Simulation summary

Within r2SCAN, M′-SmTaO4 (temperature: 300) is found to have a largest eigenvalue of κ_lat (r2SCAN, phonon BTE, T = 300 K) of 8.88 W/m·K, a directionally averaged lattice thermal conductivity κl at room temperature for a monoisotopic composition (Peierls–Boltzmann equation, r2SCAN) of 7.52 W/m·K, a four-phonon scattering rate of heat-carrying phonons normalized to their total rate at room temperature (Boltzmann equation, r2SCAN functional) of 4 %, a phonon mean free path at 50% cumulative lattice thermal conductivity at room temperature (BTE, r2SCAN) of 36.4 nm, a lattice thermal conductivity along the a axis at room temperature from the Boltzmann transport equation with r2SCAN of 8.10 W/m·K and a lattice thermal conductivity along the b axis at room temperature (BTE, r2SCAN) of 5.70 W/m·K.
Within r2SCAN, LiNbO3-type ZnTiO3 (R3c) (temperature: 300) is found to have a largest eigenvalue of κ_lat (r2SCAN, phonon BTE, T = 300 K) of 5.71 W/m·K, a directionally averaged lattice thermal conductivity κl at room temperature for a monoisotopic composition (Peierls–Boltzmann equation, r2SCAN) of 5.29 W/m·K, a four-phonon scattering rate of heat-carrying phonons normalized to their total rate at room temperature (Boltzmann equation, r2SCAN functional) of 11 %, a phonon mean free path at 50% cumulative lattice thermal conductivity at room temperature (BTE, r2SCAN) of 33.3 nm, a lattice thermal conductivity along the a axis at room temperature from the Boltzmann transport equation with r2SCAN of 5.02 W/m·K and a lattice thermal conductivity along the b axis at room temperature (BTE, r2SCAN) of 5.02 W/m·K.